r²SCAN gives a regular Si atom (as a self-trapping site) near the interface of SiO2 on Si(001) (model 4) (1.9 Å into the amorphous SiO2 from interface 1, at a site bonded to 4 O, Fermi level at the VBM of Si) (remark: one site in one model; not checked against measurements) a formation energy for charge 0 with the neutral as-built site as zero of 0.00 eV.

r²SCAN gives a regular Si atom (as a self-trapping site) near the interface of HfO2/SiO2 on Si(001) (model 2) (1.6 Å into the amorphous SiO2 from interface 3, the second interface of SiO2 with HfO2, at a site bonded to 4 O, Fermi level at the VBM of Si) (remark: one site in one model; not checked against measurements) a formation energy for charge 0 with the neutral as-built site as zero of 0.00 eV.

r²SCAN gives a regular Hf atom (as a self-trapping site) near the interface of amorphous HfO2 on amorphous InGaZn4O7 (3.4 Å into the amorphous HfO2 from interface 2, at a site bonded to 6 O, Fermi level at the VBM of amorphous InGaZn4O7) (remark: one site in one model; not checked against measurements) a formation energy for charge 0 with the neutral as-built site as zero of 0.00 eV.